YScPt2Ga4 [Amm2], (001) surface, ending in Sc over 2 Ga
functional: DFT (r2SCAN)
WF: 3.87 eV

skutterudite LaRu₄As₁₂ (100) surface, LaAs₄ termination above 4 As
functional: DFT (r2SCAN)
WF: 4.45 eV

V4Co5Sb5 [I-4], (110) surface, ending in Co over VSb
functional: DFT (r2SCAN)
WF: 4.26 eV

Sc₂Rh₄InAl (001) surface [P4/mmm], 2 Rh termination above ScAl
functional: DFT (r2SCAN)
WF: 3.99 eV

Ga₂VO₄ (001) surface [Imma], Ga₂O₄ termination above Ga
functional: DFT (r2SCAN)
WF: 4.02 eV

Zr₄GeP (100) surface [P4/mcc], half a plane of P termination above Zr
functional: DFT (r2SCAN)
WF: 3.85 eV

SiTe3 [Pnma], (100) surface, ending in 2 Te over Te
functional: r2SCAN+rVV10
WF: 5.01 eV

LaNi₂Si₂ (101) surface [I4/mmm], Si termination above Ni
functional: DFT (r2SCAN)
WF: 4.56 eV

Mg₂InN (101̄1) surface [P6₃/mmc], In termination above Mg and N
functional: DFT (r2SCAN)
WF: 3.52 eV

Mg5In6Sn [Immm], (011) surface, ending in half a plane of Sn over In
functional: DFT (r2SCAN)
WF: 4.00 eV

Y₂NiRu (100) surface [P4/mmm], half a plane of Y termination above NiRu
functional: DFT (r2SCAN)
WF: 2.44 eV

YNiP (0001) surface [P6₃/mmc], Y termination above NiP
functional: DFT (r2SCAN)
WF: 3.91 eV

Ag₃Sb₄F₂₄ (100) surface [I4̄3d], 2 F (out of Sb₂F₄) termination above 2 F, Ag, 2 F, Sb₂F₂ (out of Sb₂F₄) and 4 F
functional: DFT (r2SCAN)
remark: The work function lies outside the usual range, so it may be wrong
WF: 8.17 eV

Nb₂O₂F₃ (110) surface [C2/c], F termination above F, Nb and O
functional: DFT (r2SCAN)
WF: 4.53 eV

La₅Pb₃ (101̄0) surface [P6₃/mcm], La termination above La and Pb
functional: DFT (r2SCAN)
WF: 2.79 eV

Ca₉Bi₃N₂ (101̄0) surface [P3̄m1], CaBi termination above 2 Ca
functional: r2SCAN+rVV10
WF: 3.11 eV

Sc₄Rh₂Pd (011̄2) surface [R3̄m], half a plane of Pd termination above 2 Sc
functional: DFT (r2SCAN)
WF: 3.17 eV

Li4Si2H [Cmmm], (010) surface, ending in Li2H over Li
functional: DFT (r2SCAN)
WF: 2.14 eV

Heusler ScPd2In [Fm-3m], (110) surface, ending in ScPd2In over ScPd2In
functional: DFT (r2SCAN)
WF: 4.07 eV

Ca₃Ga₄ (101) surface [Immm], Ca termination above Ca and Ga
functional: DFT (r2SCAN)
WF: 2.37 eV

Ni₂Pt₇ (101̄0) surface [P3̄1m], NiPt₂ termination above 3 Pt
functional: DFT (r2SCAN)
WF: 5.04 eV

Pr₃Tl₅ (110) surface [Cmcm], Tl termination above Pr
functional: DFT (r2SCAN)
WF: 3.72 eV

InSb-IV [Cmcm], (001) surface, ending in In over Sb
functional: r2SCAN+rVV10
WF: 3.78 eV
measured: InSb (F-43m): work function = 4.62 eV

ZrTi2Ga4 [I4/mmm], (101) surface, ending in 2 Ga over Ti
functional: DFT (r2SCAN)
WF: 4.51 eV

B2 PrCd (110) surface, PrCd termination above PrCd
functional: DFT (r2SCAN)
WF: 3.27 eV

NbFeB (101̄0) surface [P6̄2m], B termination above Nb
functional: DFT (r2SCAN)
WF: 4.07 eV

DyCr₂Si₂ (001) surface [I4/mmm], Si termination above 2 Cr
functional: DFT (r2SCAN)
WF: 4.88 eV

CaPdPtGe₂ (101) surface [P4/nmm], 2 Ca termination above PdGe
functional: DFT (r2SCAN)
WF: 2.53 eV

Mg₄Rh₃Cu (100) surface [I4/mmm], Mg₄Rh₃Cu termination above Mg₄Rh₃Cu
functional: DFT (r2SCAN)
WF: 4.16 eV

La₂MgPt₂Zn₃ (001) surface [Cm], half a plane of Zn termination above LaPt
functional: DFT (r2SCAN)
WF: 3.63 eV

LaRu₂Al₂B (001) surface [P4/mmm], half a plane of La termination above Al
functional: DFT (r2SCAN)
WF: 2.45 eV

SrHgPb [P63mc], (0001) surface, ending in half a plane of Sr over Hg
functional: DFT (r2SCAN)
WF: 2.45 eV